First-principles data

crystal	case	theory	remark	result
α-cristobalite SiO2(101) surface with 4.9 single silanol groups per nm²	C atom (in C11H13Hf; bonded to 3 H and Hf) of the adsorbed product of the step O-H* + HfCp2Me2 → O-Hf(C5H5)2Me* + CH4, coverage 0.61 per nm²	HSE06 ΔSCF on r²SCAN+rVV10 geometries	its lab check passed, but had no case like this; the product may have lower forms	carbon 1s ionisation energy referred to the adsorbate-free surface's vacuum level after calibration against a single measured line 288.88 eV
bare AlN(10-10)	C atom (in C3H9Si; bonded to 3 H and Si, and to Al of the surface) of reacted SiMe4 (split into C3H9Si (on Al and N) and CH3 (on Al)), coverage 1.08 per nm²	r²SCAN ΔSCF on r²SCAN+rVV10 geometries	its lab check passed, but had no case like this; other products may be lower	carbon 1s ionisation energy referred to the adsorbate-free surface's vacuum level after calibration against a single measured line 289.83 eV
clean Rh(111)	C atom (in C2H5; bonded to 3 H and C) of the adsorbed product of the step ZnEt2 → ZnEt* + Et*, coverage 1.01 per nm²	r²SCAN ΔSCF on r²SCAN+rVV10 geometries	its lab check passed, but had no case like this; the product may have lower forms	binding energy of the C 1s photoemission line (zero at the Fermi level, calibrated using one measured line) 283.76 eV
gaseous (2,4-dimethylpentadienyl)(ethylcyclopentadienyl)ruthenium (Ru(EtCp)(dmpd))	C atom (bonded to 3 C and Ru; C-C 1.42 to 1.50 Å, C-Ru 2.23 Å), isolated molecule	r²SCAN ΔSCF on r²SCAN+rVV10 geometries	its lab check passed, but lacked some of these elements	C 1s binding energy (referenced to the vacuum level, calibrated to one measured line) 290.13 eV; carbon 1s core-electron binding energy shift (ΔCEBE) from C bonded to 4 H in gaseous CH4 -0.71 eV; initial-state contribution to the carbon 1s chemical shift from carbon with 4 bonded hydrogen neighbours in CH4 vapour 1.19 eV; final-state effect on the C 1s core-electron binding energy shift from C bonded to 4 H in gaseous CH4 -1.90 eV
clean Ru(0001)	C atom (bonded to 3 F and C) of intact adsorbed CF3COOH, coverage 0.99 per nm²	PBEsol ΔSCF on r²SCAN+rVV10 geometries	its lab check passed, but had no case like this	binding energy of the C 1s photoemission line (zero at the Fermi level, calibrated using one measured line) 290.88 eV
pristine NiSi(010) in the Pnma setting with b as the smallest lattice parameter	C atom (bonded to O and W; one of 3 alike) of intact adsorbed W(CO)6, coverage 0.89 per nm²	r²SCAN ΔSCF on r²SCAN+rVV10 geometries	its lab check passed, but had no case like this; the thin slab distorts; the surface is metastable, as it has a lower form; a bond of the surface opens	binding energy of the C 1s photoemission line (zero at the Fermi level, calibrated using one measured line) 285.94 eV
gaseous pivalic acid (tBuCOOH)	C atom (bonded to 4 C), isolated molecule	HSE06 ΔSCF on r²SCAN+rVV10 geometries	-	C 1s binding energy (referenced to the vacuum level, calibrated to one measured line) 291.39 eV; carbon 1s core-electron binding energy shift (ΔCEBE) from C bonded to 4 H in gaseous CH4 0.55 eV
bare amorphous InGaZnO4	C atom (in CH3; bonded to 3 H, and to In of the surface) of reacted ZnMe2 (split into CH3Zn (on O) and CH3 (on In)), coverage 0.86 per nm²	r²SCAN ΔSCF on r²SCAN+rVV10 geometries	its lab check passed, but had no case like this; one small patch, and a learned potential made the glass; other products may be lower	carbon 1s ionisation energy referred to the adsorbate-free surface's vacuum level after calibration against a single measured line 289.62 eV
Ir(111) with one fcc-bound O atom per four top-layer Ir atoms (2×2 periodicity)	C atom (in C9H15Pt; bonded to 3 C and Pt) of the adsorbed product of the step Pt(MeCp)Me3 → C9H15Pt* + H* (Pt(MeCp)Me3 dissociates at a C-H bond of the ring's methyl), coverage 0.98 per nm²	r²SCAN ΔSCF on r²SCAN+rVV10 geometries	its lab check passed, but had no case like this; the product may have lower forms	binding energy of the C 1s photoemission line (zero at the Fermi level, calibrated using one measured line) 284.53 eV
clean W(110)	C atom (in C8H10O2Ru; bonded to O and Ru, and to 2 W of the surface) of the adsorbed product of the step Ru(dmbd)(CO)3 → Ru(dmbd)(CO)2* + CO* (dmbd = 2,3-dimethylbutadiene), coverage 0.88 per nm²	r²SCAN ΔSCF on r²SCAN+rVV10 geometries	its lab check passed, but had no case like this; the product may have lower forms	binding energy of the C 1s photoemission line (zero at the Fermi level, calibrated using one measured line) 284.98 eV
clean RuAl(110) slab	C atom (bonded to H, 2 C and Ru, and to Ru of the surface) of intact adsorbed Ru(EtCp)2, coverage 1.00 per nm²	RPBE ΔSCF on r²SCAN+rVV10 geometries	its lab check passed, but had no case like this; partly dissociated, with a bond stretched by over 18%; at best metastable, as a reacted form is lower	binding energy of the C 1s photoemission line (zero at the Fermi level, calibrated using one measured line) 284.77 eV
hydroxyl-covered anatase TiO2(001) with a terminal OH density of 4.7 × 10¹⁴ cm⁻²	C atom (in C5H16NSi, which has no bond to the surface; bonded to 3 H and Si; C-Si 1.85 Å; one of 2 alike) of reacted SiMe3(NMe2) (turned into C5H16NSi (with H from the slab, with no bond to the surface)), coverage 0.78 per nm²	r²SCAN ΔSCF on r²SCAN+rVV10 geometries	its lab check passed, but had no case like this; the real surface's full reconstruction is left out; other products may be lower	carbon 1s ionisation energy referred to the adsorbate-free surface's vacuum level after calibration against a single measured line 290.32 eV
bare α-Al2O3(0001)	C atom (in C2F3O2; bonded to 3 F and C) of reacted CF3COOH (split into C2F3O2 (on Al) and H (on O)), coverage 0.73 per nm²	PBEsol ΔSCF on r²SCAN+rVV10 geometries	its lab check passed, but had no case like this; other products may be lower; less sure, as electrons probably drifted into a level that the hole pulls down	carbon 1s ionisation energy referred to the adsorbate-free surface's vacuum level after calibration against a single measured line 297.76 eV
metal-insulator-metal stack (monoclinic HfO2(001), Ti3AlC(001) electrodes)	C atom (bonded to 6 Ti at 2.04 to 2.16 Å; 4.0 Å from the defect's centre; 2.0 Å into the electrode from the electrode's outer plane) at a C vacancy (2.0 Å into the electrode from the electrode's outer plane) in a stack	r²SCAN ΔSCF	atoms' shifts narrowly missed their lab check; one small model of the interface; the stack's own moments are left out	carbon 1s photoelectron binding energy E_b below the Fermi level, calibrated to one experimental reference line 282.05 eV; ΔE_B(C 1s) relative to the electrode-interior average without the defect 0.07 eV
a-Si3N4 with 4.3 NH2/nm² and 4.3 NH/nm²	C atom (bonded to 3 H and N; one of 6 alike) of intact adsorbed ZrCp(NMe2)3, coverage 0.86 per nm²	HSE06 ΔSCF on r²SCAN+rVV10 geometries	its lab check passed, but had no case like this; one small patch, and a learned potential made the glass; the surface is metastable, as it has a lower form; partly dissociated, with a bond stretched by over 18%; a bond of the surface opens	carbon 1s ionisation energy referred to the adsorbate-free surface's vacuum level after calibration against a single measured line 290.24 eV
bare TiN(100)	C atom (bonded to O and Ru, and to Ti of the surface; one of 2 alike) of intact adsorbed tricarbonyl(2,3-dimethylbutadiene)ruthenium, coverage 0.86 per nm²	r²SCAN ΔSCF on r²SCAN+rVV10 geometries	its lab check passed, but had no case like this	binding energy of the C 1s photoemission line (zero at the Fermi level, calibrated using one measured line) 285.50 eV
clean Cu(111)	C atom (in C2H5S; bonded to 3 H and C) of the adsorbed product of the step EtSH → SEt* + H* (EtSH dissociates at a bond to H), coverage 1.14 per nm²	r²SCAN ΔSCF on r²SCAN+rVV10 geometries	its lab check passed, but had no case like this; the product may have lower forms	binding energy of the C 1s photoemission line (zero at the Fermi level, calibrated using one measured line) 284.59 eV
gaseous trifluoroacetylacetone (enol) (Htfac)	C atom (bonded to O and 2 C; C-O 1.31 Å, C-C 1.38 to 1.48 Å), isolated molecule	r²SCAN ΔSCF on r²SCAN+rVV10 geometries	-	C 1s binding energy (referenced to the vacuum level, calibrated to one measured line) 293.65 eV; carbon 1s core-electron binding energy shift (ΔCEBE) from C bonded to 4 H in gaseous CH4 2.81 eV; initial-state contribution to the carbon 1s chemical shift from carbon with 4 bonded hydrogen neighbours in CH4 vapour 3.97 eV; final-state effect on the C 1s core-electron binding energy shift from C bonded to 4 H in gaseous CH4 -1.16 eV
clean GaAs(110) slab	C atom (in C3H9Si; bonded to 3 H and Si; one of 3 alike) of the adsorbed product of the step SiMe3(NMe2) → SiMe3* + NMe2*, coverage 0.74 per nm²	PBEsol ΔSCF on r²SCAN+rVV10 geometries	its lab check passed, but had no case like this; the product may have lower forms	carbon 1s ionisation energy referred to the adsorbate-free surface's vacuum level after calibration against a single measured line 288.96 eV
gaseous tris(ethylcyclopentadienyl)yttrium (Y(EtCp)3)	C atom (bonded to 3 H and C; one of 3 alike), isolated molecule	RPBE ΔSCF on r²SCAN+rVV10 geometries	its lab check passed, but lacked some of these elements	C 1s binding energy (referenced to the vacuum level, calibrated to one measured line) 290.31 eV; carbon 1s core-electron binding energy shift (ΔCEBE) from C bonded to 4 H in gaseous CH4 -0.53 eV
bare CoSi2(111), ending in a Si-Co-Si trilayer	C atom (bonded to 3 H and Al; one of 2 alike) of intact adsorbed AlMe3, coverage 0.91 per nm²	r²SCAN ΔSCF on r²SCAN+rVV10 geometries	its lab check passed, but had no case like this; at best metastable, as a reacted form is lower	binding energy of the C 1s photoemission line (zero at the Fermi level, calibrated using one measured line) 282.75 eV
clean NiAl(110) slab	C atom (in CH3; bonded to 3 H, and to Al and 2 Ni of the surface) of reacted ZnMe2 (split into CH3Zn (on Al and Ni) and CH3 (on Al and Ni)), coverage 1.08 per nm²	RPBE ΔSCF on r²SCAN+rVV10 geometries	its lab check passed, but had no case like this; other products may be lower	binding energy of the C 1s photoemission line (zero at the Fermi level, calibrated using one measured line) 284.09 eV
(OH + H)/Si(100)-(2×1) (one pair per dimer, all OH on one side of the row)	C atom (in C11H24N3Zr; bonded to H, 2 C and Zr; one of 5 alike) of reacted ZrCp(NMe2)3 (turned into C11H24N3Zr (with H from the slab, on O)), coverage 0.85 per nm²	r²SCAN ΔSCF on r²SCAN+rVV10 geometries	its lab check passed, but had no case like this; other products may be lower	carbon 1s ionisation energy referred to the adsorbate-free surface's vacuum level after calibration against a single measured line 289.48 eV
bare, unpassivated (001) surface of the C54 polymorph of TiSi2	C atom (in C4F5; bonded to F and 2 C) of reacted octafluorocyclobutane (split into F (on Ti), C4F5 (on Ti) and 2 × F (on Si and Ti)), coverage 0.64 per nm²	PBEsol ΔSCF on r²SCAN+rVV10 geometries	its lab check passed, but had no case like this; the thin slab distorts; the surface is metastable, as it has a lower form; other products may be lower	binding energy of the C 1s photoemission line (zero at the Fermi level, calibrated using one measured line) 285.97 eV